Calculated properties

According to rev-vdW-DF2, the surface reaction SiHCH$_{2}$CHCH$_{2}$_ads → CH$_{2}$CHCH$_{2}$_ads + SiH_ads at the Ni/Si-terminated (111) surface of NiSi has a C–Si distance in the transition state, breaking bond of 2.32 Å, a modulus of the imaginary harmonic frequency of the transition structure on a rigid slab of 234 1/cm, a transition-state net Bader charge of the adsorbate of -0.35 e and a zero-point energy contribution to the forward activation barrier of -0.05 eV.